WC run on tetragonal Ti3Pd2 (space group I4/mmm, tetragonal) finished: density of states within about 0.2 eV of the Fermi level = 1.186 states/eV per atom
MACE-MPA-0 (machine-learned potential) run on Nb2MoRu4Rh (space group P4/mmm) finished: lowest optical phonon at the zone centre (negative if imaginary) = 57.21 cm⁻¹
optB88-vdW run on rhombohedral ordered Mg0.8Zn0.2S (space group R3m, rhombohedral) finished: volume = 22.9 Å³/atom
vdW-DF-cx run on 2H-tungsten ditelluride, +0.8% strain applied along the [0001] axis finished: volume = 25.3 Å³/atom
PBEsol on HSE06 bands with spin–orbit coupling run on rhombohedral MgZrN2 (space group R-3m, rhombohedral) finished: electron mobility at 300 K (mean over directions) = 281.8 cm²/(V s), electron mobility at 300 K (in the basal plane) = 286.9 cm²/(V s), electron mobility at 300 K (along c) = 271.4 cm²/(V s), electron mobility at 300 K (in the strained plane, on average) = 286.9 cm²/(V s), electron mobility at 300 K (normal to the strained plane) = 271.4 cm²/(V s)
HSE run on KAu2PSe4 (space group I222), at 1.5 GPa (remark: without LO-TO splitting) finished: highest zone-center phonon = 445 cm-1
r²SCAN run on MgVGe (space group P4/nmm), at 4 GPa finished: volume = 16.0 Å³/atom
r²SCAN run on monoclinic NaSr2LaSe4 (space group P2/m, monoclinic), biaxial ε_∥ = -1%, (001) plane finished: static dielectric constant = 12.6
HSE12s run on tetragonal AgZr2Al (space group P4/mmm, tetragonal), same cell size and shape as MgZr2Al finished: calculated band gap = 0.00 eV
DFT-LDA run on trigonal HfZrO (space group P3m1, trigonal), +2.4% shear, axes [0001] and [1-100] finished: density of states within about 0.2 eV of the Fermi level = 0.298 states/eV per atom, mean Fermi velocity = 4.974 10⁵ m/s, energy relative to the unstrained cell = 2.708 meV/atom, shear stress = 2.397 GPa
DFT-LDA run on hexagonal Cd2LaZn3 (space group P6/mmm, hexagonal), same cell size and shape as Mg2LaZn3 finished: density of states within about 0.2 eV of the Fermi level = 0.403 states/eV per atom
MACE-MPA-0 (machine-learned potential) run on GaAl3P3Sb (space group Amm2) finished: volume = 22.6 Å³/atom
r²SCAN run on PdCoO2 delafossite, biaxial ε_∥ = +2.4%, (0001) plane finished: lowest optical phonon at the zone centre (negative if imaginary) = 162.1 cm⁻¹
GGA-PBEsol run on La2ZnGa (space group P4/mmm) finished: formation energy = -0.42 eV/atom
r²SCAN run on CaCdSn (space group P63mc), on the lattice of SrCdSn (remark: without LO-TO splitting) finished: highest zone-center phonon = 174 cm-1
GGA-PBEsol run on Ni2CuGa4 (space group I4/mmm) finished: bulk modulus = 134 GPa